Formula  Symmetry  Method  Distance to the next valence band of its spin [eV]
Mn(NO3)2  Pa-3  r²SCAN+U  0.00